First-principles data

At the r2SCAN on HSE06 geometries level, a Fe interstitial (Fe(i)) in wurtzite gallium nitride (P63mc, #186) (charge +1, spin 3/2, about C3v symmetry, nucleus: Ga with 4 N at 1.86 to 2.09 Å and 1 Fe at 2.29 Å, 2.29 Å from the atom with the most spin, mean of 3 alike) (remark: the isotropic part lacks core polarization; in a test radical the isotropic part was over 25% off the all-electron value) shows an isotropic ⁶⁹Ga hyperfine coupling a of -40.1 MHz and an axial ⁶⁹Ga hyperfine coupling b (A∥ = a + 2b) of 0.62 MHz.